First-principles data

| Formula | Space group | Case | Theory | Remark | Result |
|---|---|---|---|---|---|
| cubic Mo$_3$Al | Pm$\bar{3}$n | Cr3Si-type structure, in tension along [100], other stresses relaxed | r2SCAN meta-GGA | past the first instability in r2SCAN | true tensile stress (at 35% tensile strain) 39.4 GPa |
| Co | P63/mmc | under a constant hydrostatic pressure of 4 GPa, in tension along [0001], other stresses relaxed, stress and strain counted from the hydrostatic state | r2SCAN meta-GGA | - | true tensile stress (at 1% tensile strain) 3.59 GPa; true tensile stress (at 2.5% tensile strain) 8.51 GPa; true tensile stress (at 5% tensile strain) 16.2 GPa; true tensile stress (at 7.5% tensile strain) 22.2 GPa; true tensile stress (at 10% tensile strain) 27.1 GPa |
| NiAl | Pm-3m | in tension along [210], other stresses relaxed | DFT (PBEsol) | - | true tensile stress (at 1% tensile strain) 1.52 GPa; true tensile stress (at 2.5% tensile strain) 3.46 GPa; true tensile stress (at 5% tensile strain) 6.01 GPa; true tensile stress (at 7.5% tensile strain) 8.01 GPa; true tensile stress (at 10% tensile strain) 9.77 GPa; true tensile stress (at 12.5% tensile strain) 11.1 GPa |
| cubic Mo$_3$Si | Pm$\bar{3}$n | Cr3Si-type structure, in tension along [111], other stresses relaxed | r2SCAN meta-GGA | - | true tensile stress (at 1% tensile strain) 3.05 GPa; true tensile stress (at 2.5% tensile strain) 7.37 GPa; true tensile stress (at 5% tensile strain) 13.9 GPa; true tensile stress (at 7.5% tensile strain) 19.5 GPa; true tensile stress (at 10% tensile strain) 24.2 GPa; true tensile stress (at 12.5% tensile strain) 27.9 GPa |
| cubic CuI | F$\bar{4}$3m | in tension along [110], other stresses relaxed | r2SCAN meta-GGA | past the first instability in r2SCAN | true tensile stress (at 17.5% tensile strain) 4.81 GPa; true tensile stress (at 20% tensile strain) 4.85 GPa; true tensile stress (at 22.5% tensile strain) 4.77 GPa; true tensile stress (at 25% tensile strain) 4.63 GPa |
| PtAl2 | Fm-3m | fluorite-type structure, in tension along [221], other stresses relaxed | DFT (PBEsol) | past the first instability in r2SCAN | true tensile stress (at 12.5% tensile strain) 12.5 GPa; true tensile stress (at 15% tensile strain) 13.9 GPa; true tensile stress (at 17.5% tensile strain) 14.6 GPa; true tensile stress (at 20% tensile strain) 15.1 GPa; true tensile stress (at 22.5% tensile strain) 16.6 GPa; true tensile stress (at 25% tensile strain) 18.0 GPa |
| cubic SrF$_2$ | Fm$\bar{3}$m | fluorite-type structure, in tension along [111], other stresses relaxed | DFT (PBEsol) | - | true tensile stress (at 1% tensile strain) 0.81 GPa; true tensile stress (at 2.5% tensile strain) 1.96 GPa; true tensile stress (at 5% tensile strain) 3.64 GPa; true tensile stress (at 7.5% tensile strain) 4.93 GPa; true tensile stress (at 10% tensile strain) 5.82 GPa; true tensile stress (at 12.5% tensile strain) 6.28 GPa |
| AlSb | F-43m | in tension along [100], other stresses relaxed | RPBE | - | true tensile stress (at 1% tensile strain) 0.56 GPa; true tensile stress (at 2.5% tensile strain) 1.40 GPa; true tensile stress (at 5% tensile strain) 2.87 GPa; true tensile stress (at 7.5% tensile strain) 4.39 GPa; true tensile stress (at 10% tensile strain) 5.91 GPa; true tensile stress (at 12.5% tensile strain) 7.42 GPa |
| cubic BAs | F$\bar{4}$3m | under a constant hydrostatic pressure of 8 GPa, in tension along [111], other stresses relaxed, stress and strain counted from the hydrostatic state | r2SCAN meta-GGA | - | true tensile stress (at 15% tensile strain) 36.8 GPa; true tensile stress (at 17.5% tensile strain) 37.2 GPa; true tensile stress (at 18.8% tensile strain) 36.5 GPa; true tensile stress (at 20% tensile strain) 35.4 GPa |
| CuAl2 | I4/mcm | C16 structure, in tension along [110], other stresses relaxed | RPBE | past the first instability in r2SCAN | true tensile stress (at 5% tensile strain) 5.79 GPa; true tensile stress (at 7.5% tensile strain) 8.03 GPa; true tensile stress (at 10% tensile strain) 9.90 GPa; true tensile stress (at 12.5% tensile strain) 11.2 GPa; true tensile stress (at 13.7% tensile strain) 11.2 GPa; true tensile stress (at 15% tensile strain) 11.2 GPa |
| cubic RhSi | P2$_1$3 | B20 structure, in tension along [100], other stresses relaxed | r2SCAN meta-GGA | - | true tensile stress (at 1% tensile strain) 2.16 GPa; true tensile stress (at 2.5% tensile strain) 4.93 GPa; true tensile stress (at 3.8% tensile strain) 6.68 GPa; true tensile stress (at 4.4% tensile strain) 7.23 GPa; true tensile stress (at 5% tensile strain) 7.65 GPa; true tensile stress (at 5.4% tensile strain) 7.69 GPa |
| rhombohedral GeTe | R3m | polar rhombohedral structure, in tension along [2-1-13], other stresses relaxed | DFT (PBEsol) | - | true tensile stress (at 15% tensile strain) 3.22 GPa; true tensile stress (at 17.5% tensile strain) 3.17 GPa; true tensile stress (at 20% tensile strain) 2.99 GPa |
| InP | F$\bar{4}$3m | ordered Be-for-In substitution (1 per 8 In sites), neutral In7BeP8 cell of symmetry F-43m, in tension along [111], other stresses relaxed | DFT (PBEsol) | - | true tensile stress (at 11.9% tensile strain) 9.19 GPa; true tensile stress (at 12.5% tensile strain) 9.23 GPa; true tensile stress (at 13.8% tensile strain) 9.57 GPa; true tensile stress (at 15% tensile strain) 10.0 GPa; true tensile stress (at 17.5% tensile strain) 10.9 GPa; true tensile stress (at 19.2% tensile strain) 11.0 GPa |
| Ru | P6$_3$/mmc | ordered Sn-for-Ru substitution (1 per 16 Ru sites), neutral Ru15Sn cell of symmetry P-6m2, in tension along [0001], other stresses relaxed | DFT (PBEsol) | - | true tensile stress (at 15% tensile strain) 33.5 GPa; true tensile stress (at 17.5% tensile strain) 32.1 GPa |
| hexagonal WC | P$\bar{6}$m2 | WC-type structure, in uniaxial strain normal to (11-20), lateral lattice held | RPBE | - | true tensile stress (at 1.2% tensile strain) 7.78 GPa; true tensile stress (at 3% tensile strain) 18.3 GPa; true tensile stress (at 6% tensile strain) 32.9 GPa; true tensile stress (at 9% tensile strain) 44.5 GPa; true tensile stress (at 12% tensile strain) 53.6 GPa; true tensile stress (at 15% tensile strain) 60.3 GPa |
| cubic ZrN | Fm$\bar{3}$m | in uniaxial strain normal to (111), lateral lattice held | RPBE | past the first instability in r2SCAN | true tensile stress (at 18% tensile strain) 49.8 GPa; true tensile stress (at 21% tensile strain) 55.1 GPa; true tensile stress (at 24% tensile strain) 59.8 GPa; true tensile stress (at 27% tensile strain) 63.8 GPa; true tensile stress (at 30% tensile strain) 67.3 GPa; true tensile stress (at 33% tensile strain) 70.2 GPa |
| cubic Pd | Fm$\bar{3}$m | in tension along [100], other stresses relaxed | RPBE | past the first instability in r2SCAN | true tensile stress (at 7.5% tensile strain) 5.33 GPa; true tensile stress (at 10% tensile strain) 7.61 GPa; true tensile stress (at 12.5% tensile strain) 10.1 GPa; true tensile stress (at 15% tensile strain) 12.5 GPa; true tensile stress (at 17.5% tensile strain) 14.7 GPa; true tensile stress (at 20% tensile strain) 16.4 GPa |
| cubic Ni | Fm$\bar{3}$m | in tension along [100], other stresses relaxed | DFT (PBEsol) | past the first instability in PBEsol | true tensile stress (at 30% tensile strain) 39.9 GPa; true tensile stress (at 32.5% tensile strain) 40.7 GPa; true tensile stress (at 35% tensile strain) 41.1 GPa; true tensile stress (at 37.5% tensile strain) 41.2 GPa; true tensile stress (at 40% tensile strain) 41.1 GPa; true tensile stress (at 42.5% tensile strain) 40.7 GPa |
| Cu | Fm-3m | in tension along [211], other stresses relaxed | RPBE | past the first instability in r2SCAN | true tensile stress (at 25% tensile strain) 11.2 GPa |
| Mo | Im$\bar{3}$m | ordered Ru-for-Mo substitution (1 per 16 Mo sites), neutral Mo15Ru cell of symmetry Pm-3m, in tension along [100], other stresses relaxed | RPBE | - | true tensile stress (at 1% tensile strain) 3.35 GPa; true tensile stress (at 2.5% tensile strain) 8.02 GPa; true tensile stress (at 5% tensile strain) 14.7 GPa; true tensile stress (at 7.5% tensile strain) 19.7 GPa; true tensile stress (at 10% tensile strain) 22.9 GPa; true tensile stress (at 11.2% tensile strain) 23.6 GPa |
| LiF | Fm-3m | in tension along [111], other stresses relaxed | r2SCAN meta-GGA | - | true tensile stress (at 1% tensile strain) 1.70 GPa; true tensile stress (at 2.5% tensile strain) 4.03 GPa; true tensile stress (at 5% tensile strain) 7.78 GPa; true tensile stress (at 7.5% tensile strain) 11.5 GPa; true tensile stress (at 10% tensile strain) 14.9 GPa; true tensile stress (at 12.5% tensile strain) 17.9 GPa |
| cubic MgAl$_2$O$_4$ | Fd$\bar{3}$m | spinel structure, in tension along [110], other stresses relaxed | r2SCAN meta-GGA | - | true tensile stress (at 1% tensile strain) 2.81 GPa; true tensile stress (at 2.5% tensile strain) 6.72 GPa; true tensile stress (at 5% tensile strain) 12.6 GPa; true tensile stress (at 7.5% tensile strain) 17.3 GPa; true tensile stress (at 10% tensile strain) 21.0 GPa; true tensile stress (at 12.5% tensile strain) 23.5 GPa |
| cubic HfN | Fm$\bar{3}$m | in tension along [111], other stresses relaxed | RPBE | past the first instability in r2SCAN | true tensile stress (at 50% tensile strain) 82.2 GPa |
| cubic SiC | F$\bar{4}$3m | under a constant hydrostatic pressure of 8 GPa, in tension along [100], other stresses relaxed, stress and strain counted from the hydrostatic state | RPBE | - | true tensile stress (at 30% tensile strain) 96.3 GPa; true tensile stress (at 32.5% tensile strain) 98.2 GPa; true tensile stress (at 35% tensile strain) 97.7 GPa; true tensile stress (at 37.5% tensile strain) 95.2 GPa |